Calculated properties

Formula, Case, Theory, Remark, Reacting Ru-O distance at the transition state [Å], Reacting Ru-C distance at the transition state [Å]
monoclinic HfO₂(1̄11) hydroxylated to 2.3 OH/nm² at terminal sites and 2.3 OH/nm² at bridging sites, "reaction Ru(tmm)(CO)3 → Ru(tmm)(CO)2* + CO (Ru(tmm)(CO)3 = tricarbonyl(trimethylenemethane)ruthenium) at a full inhibitor layer of (dimethylamino)trimethylsilane (bound by SiMe3(NMe2) + H* → SiC3H9* + C2H7N; 3.1 per nm²), less one molecule per cell,, 1.31 nm² cell", r²SCAN+rVV10, the reference layer relaxed to a lower form, 2.61, 2.73